Computed values

1. AgNi3In (P-1): r2SCAN meta-GGA (remark: doubtful: it includes the strain energy of another functional's geometry) heat of formation 0.09 eV atom⁻¹
2. CoAsS (Pmn21, No. 31): vdW-DF-C09 electronic density of states near the Fermi level (within about 0.2 eV) 0.097 states/eV per atom
3. Ti2N2Se (P-3m1, No. 164): r2SCAN meta-GGA density 5.245 g cm⁻³, average nearest-neighbor distance ⟨dNN⟩ 2.162 angstrom, unit cell dimension a 3.413 angstrom, length of lattice vector c 6.362 angstrom, average distance from the Se site to its 12 nearest neighbors 2.932 angstrom
4. Mg4RbSb3 (P4/mmm, No. 123), -0.5% uniaxial strain along [001]: r2SCAN meta-GGA directional harmonic mean hole mass ⟨1/mh*⟩⁻¹ 0.560 m0, strain energy per atom 0.080 meV per atom, σ_uniaxial (tensile > 0) -0.165 GPa
5. C5H4N2O3Te2 (P-1, No. 2): N12-SX calculated lowest direct band-gap energy E_dir 2.779 eV
6. InAgS2O8 (C2/m, No. 12): HSE06 hybrid DFT calculated lowest direct band-gap energy E_dir 4.529 eV, median photon energy of the optical transitions 13.47 eV
7. Zn2CdHgSe4 (I-42m): PET-OMAD-S (machine-learned potential) G_VRH 20.88 GPa, polycrystalline Young's modulus (Hill) 55.68 GPa, elastic stiffness coefficient c11 71.78 GPa, elastic stiffness coefficient c12 46.68 GPa, elastic stiffness coefficient c13 47.70 GPa, elastic stiffness coefficient c33 74.17 GPa
8. NiTi2F9 (P-3m1, No. 164): CHGNet 0.3.0 (machine-learned potential) volume per atom 15.1 A^3/atom
9. SnZr4C2Se (P-6m2, No. 187): r2SCAN meta-GGA electronic density of states near the Fermi level (within about 0.2 eV) 0.343 states/eV per atom, G_VRH 95.26 GPa, polycrystalline Young's modulus (Hill) 234.1 GPa, elastic stiffness coefficient c11 255.2 GPa, elastic stiffness coefficient c12 78.82 GPa, elastic stiffness coefficient c13 88.35 GPa
10. SnSi7 (P-4m2): DFT-LDA calculated VBM–CBM gap 0.20 eV
11. In2La6C (Fm-3m, No. 225), at 6 GPa: r2SCAN meta-GGA unit cell dimension a 9.905 angstrom, density 7.348 g cm⁻³, average nearest-neighbor distance ⟨dNN⟩ 2.707 angstrom, distance from carbon to the closest atom in its first coordination shell 2.480 angstrom, maximum first-shell C–neighbour separation r_max 2.480 angstrom, volumetric strain -12.23 %
12. Cr4Ge2CN (P-3m1), spins ferromagnetic: r2SCAN+rVV10 (remark: doubtful: it includes the strain energy of another functional's geometry) heat of formation -0.19 eV atom⁻¹
13. Cu2ScO4 (I41/a, No. 88): HSE06 hybrid DFT electronic density of states near the Fermi level (within about 0.4 eV) 0.139 states/eV per atom, spin polarization P close to the Fermi level 100 %, largest local magnetic moment (spin contribution) 0.473 μ_B
14. CCl3F3Ge (C2/m, No. 12), on the lattice of CCl3F3Si: r2SCAN+D3(BJ) (remark: doubtful) directional harmonic mean hole mass ⟨1/mh*⟩⁻¹ 3.447 m0
15. Sn2AgNiU2 (P-6m2, No. 187): PET-OMat-S (machine-learned potential) elastic stiffness coefficient c44 63.28 GPa, νH 0.299, longitudinal wave velocity of the polycrystalline aggregate 3.586 km/s, transverse elastic wave velocity in the polycrystal 1.921 km/s, ΘD (elastic) 232.1 K
16. Hf3ZrS5Se3 (P3m1): PET-OMAD-S+D3(BJ) (machine-learned potential) G_VRH 33.44 GPa, polycrystalline Young's modulus (Hill) 81.15 GPa, elastic stiffness coefficient c11 127.8 GPa, elastic stiffness coefficient c12 24.39 GPa, elastic stiffness coefficient c13 18.08 GPa, elastic stiffness coefficient c33 68.29 GPa